- CaHfO3 perovskite, biaxially strained (110) film, ε = +2%, Pnma structure: r²SCAN+rVV10 (remark: not checked against measurements) oxygen character of the valence-band-edge states 0.94, hafnium character of the valence-band-edge states 0.05, hafnium character of the conduction-band-edge states 0.84, calcium character of the conduction-band-edge states 0.08, oxygen character of the conduction-band-edge states 0.08